Computed values

We ran rev-vdW-DF2//r²SCAN+rVV10 on the reaction F* + H2 → H* + HF on TiN(111):F (one F in each N site of the next layer to grow) (0.93 nm² supercell) (remark: not checked against measurements; the gaseous product is hardly bound there) and found that its ΔE, separated reactants → adsorbed products is 1.79 eV.